With DFT (PBEsol), we obtain for LuAgF4 [P4/mmm, no. 123] an arithmetic mean of the Voigt and Reuss shear moduli of 30.85 GPa, an E_VRH of 83.22 GPa, a C11 of 159.2 GPa, a C12 of 80.58 GPa and a C13 of 55.79 GPa.
With PET-OMAD-S (machine-learned potential), we obtain for HfZnIn2 [P4/mmm, no. 123] an arithmetic mean of the Voigt and Reuss shear moduli of 46.10 GPa, an E_VRH of 118.2 GPa, a C11 of 136.7 GPa, a C12 of 65.37 GPa, a C13 of 66.83 GPa and a C33 of 140.9 GPa.
Calculations on CsRb2TlCl4 [P2/m, no. 10] with DFT (PBEsol) yield an arithmetic mean of the Voigt and Reuss shear moduli of 7.80 GPa, an E_VRH of 20.38 GPa, a Voigt-Reuss-Hill Poisson ratio ν_VRH of 0.306, an isotropic aggregate V_P of 2.712 km s⁻¹ and a polycrystalline transverse sound velocity of 1.435 km s⁻¹.
With DFT (PBEsol), we obtain for Cs2Sb2SeTe3 [P1, no. 1] an arithmetic mean of the Voigt and Reuss shear moduli of 4.19 GPa, an E_VRH of 10.76 GPa, a Voigt-Reuss-Hill Poisson ratio ν_VRH of 0.285, an isotropic aggregate V_P of 1.733 km s⁻¹ and a polycrystalline transverse sound velocity of 0.951 km s⁻¹.
Calculations on TiSi4TaC6 [P3m1, no. 156] with PET-OMAD-S (machine-learned potential) yield an arithmetic mean of the Voigt and Reuss shear moduli of 96.87 GPa, an E_VRH of 249.6 GPa, a C11 of 375.4 GPa, a C12 of 108.2 GPa, a C13 of 100.2 GPa and a C33 of 400.4 GPa.
Calculations on ordered Ge3.5Si1.5C2 [R3m, no. 160] with PET-MAD-S 1.6 (machine-learned potential) yield an arithmetic mean of the Voigt and Reuss shear moduli of 66.32 GPa, an E_VRH of 164.5 GPa, a C11 of 182.6 GPa, a C12 of 40.56 GPa, a C13 of 66.22 GPa and a C33 of 262.2 GPa.
Calculations on Mg2Hg3SeTe4 [R3m, no. 160] with MACE-MPA-0 (machine-learned potential) yield an arithmetic mean of the Voigt and Reuss shear moduli of 13.21 GPa, an E_VRH of 35.21 GPa, a C11 of 59.20 GPa, a C12 of 28.04 GPa, a C13 of 20.62 GPa and a C33 of 58.63 GPa.
Calculations on Mg3Hg3Se4Te2 [P3m1, no. 156] with PET-OMat-S (machine-learned potential) yield an arithmetic mean of the Voigt and Reuss shear moduli of 13.87 GPa, an E_VRH of 37.20 GPa, a C11 of 63.34 GPa, a C12 of 29.86 GPa, a C13 of 25.47 GPa and a C33 of 62.53 GPa.
Calculations on MgAuZn [Imma] with PET-OMat-S (machine-learned potential) yield an arithmetic mean of the Voigt and Reuss shear moduli of 38.84 GPa, an E_VRH of 101.4 GPa, a Voigt-Reuss-Hill Poisson ratio ν_VRH of 0.305, an isotropic aggregate V_P of 3.942 km s⁻¹, a polycrystalline transverse sound velocity of 2.089 km s⁻¹ and a Debye temperature derived from elastic moduli of 266.1 K.
Calculations on BeZnI2Br2 [C2] with rVV10 yield an arithmetic mean of the Voigt and Reuss shear moduli of 5.78 GPa, an E_VRH of 14.93 GPa, a highest Γ-point phonon frequency of the simulation cell of 451.1 cm^-1, a ΔH_mix relative to BeZnI4 (I222) and BeZnBr4 (I222) of 3.404 meV per atom and a Voigt-Reuss-Hill Poisson ratio ν_VRH of 0.292.
With PET-OMat-S (machine-learned potential), we obtain for Ca2CuGa [Fm-3m, no. 225] an arithmetic mean of the Voigt and Reuss shear moduli of 16.01 GPa, an E_VRH of 41.94 GPa, a C11 of 45.94 GPa, a C12 of 32.05 GPa, a C44 of 27.72 GPa and a Voigt-Reuss-Hill Poisson ratio ν_VRH of 0.309.
Calculations on Po3TeCl4 [Cm, no. 8] with rVV10 yield an arithmetic mean of the Voigt and Reuss shear moduli of 10.98 GPa, an E_VRH of 27.62 GPa, a highest Γ-point phonon frequency of the simulation cell of 226.1 cm^-1, a ΔH_mix relative to PoCl (C2/m) and TeCl (C2/m) of -1.230 meV per atom and a Voigt-Reuss-Hill Poisson ratio ν_VRH of 0.257.